Computed values

free pair of neutral boron and silicon atoms, unrestricted formalism, lowest electronic state obtained / scalar-relativistic r2SCAN / S² expectation value at an internuclear distance of 0.7 Å 0.76 / S² expectation value at an internuclear distance of 0.8 Å 0.76 / S² expectation value at an internuclear distance of 0.9 Å 0.76 / S² expectation value at an internuclear distance of 1 Å 0.76 / S² expectation value at an internuclear distance of 1.1 Å 0.76 / S² expectation value at an internuclear distance of 1.2 Å 0.95
an isolated pair of neutral Ca and Pd atoms, lowest electronic state found, spin-unrestricted / scalar-relativistic r2SCAN / S² expectation value at an internuclear distance of 2 Å 0.00